DFT results

| crystal | symmetry | case | functional | N↑ − N↓ summed over all Ga atoms [electrons] | N↑ − N↓ summed over all In atoms [electrons] | N↑ − N↓ summed over all Li atoms [electrons] | N↑ − N↓ summed over all N atoms [electrons] | N↑ − N↓ summed over all O atoms [electrons] | N↑ − N↓ summed over all Zn atoms [electrons] |
|---|---|---|---|---|---|---|---|---|---|
| monoclinic InGaZnO4 | P2/m, monoclinic | Zn-site Li next to O-site N, Ga and Zn arranged in rows, defect charge -1, total spin 1/2, O position surrounded by 2 Ga and 2 Zn at an average distance of 2.03 Å, approximate point group Cs | HSE06 | -0.01 | 0.00 | 0.01 | 0.88 | 0.12 | 0.00 |